Computed values

Q: What does harmonic transition-state theory on RPBE//rev-vdW-DF2 give for the reaction CH3NC(CH3)NCH2* → CH3NC(CH3)NCH* + H* on Ni(111)?
A: The log10 kf(200 °C) in s⁻¹ is 7.4, the log10 kf(300 °C) in s⁻¹ is 8.5, the log10 kf(400 °C) in s⁻¹ is 9.2, the lg(k_rev/s⁻¹) at 300 °C, site-normalised, unit coverages is 7.7 and the log10 of the reactive sticking coefficient at 300 °C is -2.0.

Task: estimate the harmonic transition-state theory on rev-vdW-DF2 result for cleavage of hydrogen from surface-bound SiH2CH2CHCH2, with SiHCH2CHCH2 and H both staying adsorbed, on NiSi2(111) terminated by silicon (remark: this method missed its lab check on barriers; the saddle is mainly another motion than the bond's breaking).
Answer: log10 kf(200 °C) in s⁻¹ 6.3, log10 kf(300 °C) in s⁻¹ 7.4, log10 kf(400 °C) in s⁻¹ 8.2 and lg(k_rev/s⁻¹) at 300 °C, site-normalised, unit coverages 5.6

Q: What does harmonic transition-state theory on RPBE//rev-vdW-DF2 give for the reaction SiH3OC(CH3)(CHC(CH3)(O))* → acac* + SiH3* on Sc/Si-terminated ScSi(010) (axes c < a < b) (acac: acetylacetonate) (remark: the program warned about an electronic state; a lower, chelated state may have been missed; it probably has a faster way to split)?
A: The log10 kf(200 °C) in s⁻¹ is 12.1, the log10 kf(300 °C) in s⁻¹ is 12.3 and the log10 kf(400 °C) in s⁻¹ is 12.5.

Q: What does harmonic transition-state theory on r²SCAN+rVV10//rev-vdW-DF2 give for AlCl2(a) → AlCl(a) + Cl(a) on the Mo(321) facet (remark: the same calculation in rev-vdW-DF2 missed its lab check on barriers)?
A: The log10 kf(200 °C) in s⁻¹ is 11.5, the log10 kf(300 °C) in s⁻¹ is 11.7, the log10 kf(400 °C) in s⁻¹ is 11.9 and the lg(k_rev/s⁻¹) at 300 °C, site-normalised, unit coverages is 3.9.

Q: What does harmonic transition-state theory on optB88-vdW//rev-vdW-DF2 give for the reaction Rh(EtCp)(cod)* → Rh(cyclo[C(CHCH3)CHCHCHCH])(cod)* + H* on Rh(111) (cod: 1,5-cyclooctadiene) (remark: the same calculation in rev-vdW-DF2 missed its lab check on barriers)?
A: The log10 kf(200 °C) in s⁻¹ is 8.8, the log10 kf(300 °C) in s⁻¹ is 9.5, the log10 kf(400 °C) in s⁻¹ is 10.0, the lg(k_rev/s⁻¹) at 300 °C, site-normalised, unit coverages is -5.9 and the log10 of the reactive sticking coefficient at 300 °C is 0.0.

Q: What does harmonic transition-state theory on rev-vdW-DF2 give for the elementary step *Al(N(CH3)2)I → *Al(N(CH3)2) + *I on the Al termination of γ-TiAl(110) (remark: this method missed its lab check on barriers; the saddle has no imaginary mode on a rigid slab)?
A: The log10 kf(200 °C) in s⁻¹ is 4.9, the log10 kf(300 °C) in s⁻¹ is 6.2, the log10 kf(400 °C) in s⁻¹ is 7.1 and the lg(k_rev/s⁻¹) at 300 °C, site-normalised, unit coverages is 12.3.

Task: estimate the harmonic transition-state theory on rev-vdW-DF2 result for the formation of MoO(NH3)* and O* from MoO2(NH3)* on the Mo/N-terminated β-Mo2N(001) slab (remark: this method missed its lab check on barriers).
Answer: log10 kf(200 °C) in s⁻¹ -3.1, log10 kf(300 °C) in s⁻¹ -0.4, log10 kf(400 °C) in s⁻¹ 1.5 and lg(k_rev/s⁻¹) at 300 °C, site-normalised, unit coverages 10.2

Task: estimate the harmonic transition-state theory on RPBE//rev-vdW-DF2 result for cyclo[CH(O)CHCHCHCHCH]* → C6H6* + O* on Ru(10-15).
Answer: log10 kf(200 °C) in s⁻¹ 8.1, log10 kf(300 °C) in s⁻¹ 9.1, log10 kf(400 °C) in s⁻¹ 9.7 and lg(k_rev/s⁻¹) at 300 °C, site-normalised, unit coverages -5.0